Calculated properties

We ran ωB97M-V//r2SCAN+rVV10 on B2H6 on the hydroxylated (0001) surface of hexagonal La2O3 carrying 10.0 OH groups per nm² (non-dissociative adsorption, θ = 0.83 nm⁻²) (remark: not checked against measurements; one of several forms of this termination; the surface is metastable, as it has a lower form; at best metastable, as a reacted form is lower in r2SCAN+rVV10) and found that its adsorption energy, defined as E(adsorbate/surface) − E(surface) − E(free adsorbate) is -0.39 eV.

When the reaction Ir(acac)3* → Ir(acac)2* + acac* on Si-terminated IrSi(011) (axes b < a < c) (acac: acetylacetonate) is calculated with r2SCAN+rVV10//rev-vdW-DF2 (remark: the same calculation in rev-vdW-DF2 missed its lab check; DFT didn't follow the whole path), the reaction barrier measured from the adsorbed reactant is 1.10 eV and the saddle-point energy with respect to the gaseous reactant is -1.43 eV.

We ran ωB97M-V//ωB97X-D3(BJ) on gaseous B(NH2) (name: amidoboron) (remark: not checked against measurements) and found that its ionization energy (adiabatic) is 9.04 eV.

We ran r2SCAN+rVV10 on the otherwise clean, siloxane-terminated (0001) surface of α-quartz SiO2 at an adsorbed HF coverage of 2.8 nm⁻² (1.44 nm² supercell) (remark: a rebuilt layer, which a real surface needn't reach) and found that its mean net atomic charge (Bader) before modification, surface O that gains 1 added H neighbors is -1.68 e, its mean net atomic charge (Bader) after modification, surface O with 1 added H neighbors is -1.49 e, its mean O–Si back-bond length before modification, for back bonds that stay intact, surface O bonded to 1 of the added H is 1.623 Å and its average length of the unbroken O–Si back bonds after surface modification, for surface O atoms with 1 added H attached is 1.603 Å.

We ran G₀W₀@r2SCAN + r2SCAN+rVV10 relaxation energies on an Ir dopant on an In site in indium(III) phosphide (remark: spin-orbit coupling matters here, and is left out; less sure for a partly filled d or f shell; not converged with the cell's size; not checked against measurements) and found that its (2+/+) thermodynamic transition level above the valence band edge is 0.34 eV, its (+/0) thermodynamic transition level above the valence band edge is 0.88 eV and its (0/−) thermodynamic transition level above the valence band edge is 1.12 eV.

We ran rev-vdW-DF2 on CH2CHCHCCH2 on the Si-terminated PtSi(011) surface (axes b < a < c) (remark: this method missed its lab check) and found that its energy of adsorption (negative = exothermic) is -2.92 eV and its E_form using CH4 gas and H2 gas as references is 4.27 eV.

We ran r2SCAN+rVV10 on one Xe atom in organosilicate glass (SiCOH) with 25% of its bridges as Si-CH2-Si (Si32C16O48H32 model) (in the ring of 11 Si, 3 C and 8 O atoms forming one cell's bottleneck, centered 1.23 Å from the closest atom of the undeformed glass, with a closest contact of 2.44 Å between Xe and H) (remark: the glass is a bond-switching model) and found that its diffusion jump length λ is 7.9 Å, its maximum net host-atom displacement Δr_max for the jump is 0.2 Å, its activation energy for that single hop out of the shallower well (coarser computational settings) is 2.64 eV and its Em of that single hop from its lower-energy site (coarser settings) is 2.79 eV.

When the gas-phase reaction In(NMe2)2 → In(NMe2) + NMe2 is calculated with a collision-limit estimate on r2SCAN-D4//PBE0-D3(BJ) (remark: not checked against measurements), the log10(k∞,max/s⁻¹) at 200 °C is 10.6, the log10(k∞,max/s⁻¹) at 300 °C is 12.0 and the log10(k∞,max/s⁻¹) at 400 °C is 12.9.